{"formula": "a-HfO2 with a surface OH coverage of 6.7 per nm²", "case": "HfCl4 adsorbed on a full inhibitor layer of CF3C2H4SH (bound by CF3C2H4SH + OH* → C3H4SF3* + H2O; 3.3 per nm²), less one molecule per cell,, in-plane cell area 1.19 nm²", "xc": "transition-state theory on HSE06-D3(BJ)//r²SCAN+rVV10", "remark": "not checked against measurements; one patch of a glass that a learned potential made; with estimated vibrations", "Arrhenius parameter Ea of molecular desorption at 250 °C [eV]": 1.65, "log10 of the molecular desorption rate constant in s⁻¹ at 150 °C": -2.5, "log10 of the molecular desorption rate constant in s⁻¹ at 250 °C": 1.3, "log10 of the molecular desorption rate constant in s⁻¹ at 350 °C": 3.8}
{"formula": "clean TiN(100)", "case": "Mo(CO)6 adsorbed on a full inhibitor layer of benzenethiol (bound by PhSH → C6H5S* + ½ H2; 2.8 per nm²), in-plane cell area 1.78 nm²", "xc": "r²SCAN+rVV10", "remark": "its electronic state is in doubt", "nearest-neighbour distance from the molecule's O to inhibitor H [angstrom]": 2.60, "Δz of the precursor's Mo from the undisturbed layer's top heavy atom, positive above it [angstrom]": 1.2, "Bader net charge of the adsorbate [e]": -0.04}
{"formula": "W(110) (clean surface)", "case": "MoO2Br2 adsorbed on a full inhibitor layer of bis(dimethylamino)dimethylsilane (bound by SiMe2(NMe2)2 → SiC4H12N* + C2H6N*; 1.3 per nm²), in-plane cell area 1.48 nm²", "xc": "transition-state theory on rev-vdW-DF2//r²SCAN+rVV10", "remark": "not checked against measurements; with estimated vibrations", "Arrhenius parameter Ea of molecular desorption at 400 °C [eV]": 0.89, "log10 of the molecular desorption rate constant in s⁻¹ at 250 °C": 10.6, "log10 of the molecular desorption rate constant in s⁻¹ at 400 °C": 12.5}
{"formula": "a-SiO2 with a surface OH coverage of 4.1 per nm²", "case": "reaction [C8H17O3P]H* + MoO2Cl2 → [C8H17O3P]MoO2Cl* + HCl at a full inhibitor layer of octylphosphonic acid (bound by OctPO3H2 + OH* → PC8H18O3* + H2O; 4.1 per nm²), in-plane cell area 1.45 nm², pressure of the gas 10 Pa", "xc": "transition-state theory on ωB97M-V//r²SCAN+rVV10", "remark": "not checked against measurements; a chelated product may be lower; an unconfirmed saddle; one patch of a glass that a learned potential made; the slab has a lower form; with estimated vibrations", "log10 of the back-reaction rate constant in s⁻¹ at 400 °C": 10.9}